First-principles data

cubic Ru7Sc12 [Im-3, #204], spin-paired calculation / DFT-r2SCAN / formation energy -0.28 eV/atom
monoclinic Mo2NaO4 [C2/m, #12] / r²SCAN+rVV10 / magnetic moment per atom 0.00 μB/atom
NaSc2O2N [P-3m1] / diffusion Monte Carlo on cohesion (with LDA's fixed nodes, against r²SCAN) / DMC correction to the cohesive energy -0.03 eV/atom
orthorhombic NiNbB [Cmcm, #63] / DFT-PBE / modulus of elasticity in shear 141.2 GPa / Young's modulus 354 GPa
trigonal GaGeTe [P-3m1, #164] / r²SCAN+rVV10 / formation energy -0.28 eV/atom
hexagonal AlNiCe [P-62m, #189], compare: mixture / PBE against the same mixture / PBE energy relative to the mixture of competing phases -79 meV per atom
hexagonal Tc3U3Th4 [P63mc, #186] / DFT-r2SCAN / V/N 25.1 Å³/atom
monoclinic Zr3Te2S2Br4 [P2/m, #10] / DFT-r2SCAN / D_calc 4.41 g/cc / E_compound − E_competing phases 20 meV per atom / cohesive energy per atom 4.48 eV/atom